First-principles data

## Na(HF)2F·H2O (Cc)
DD-r2SCANH results
offset of the lowest direct gap above the band gap computed with DD-r²SCANH: 0.00 eV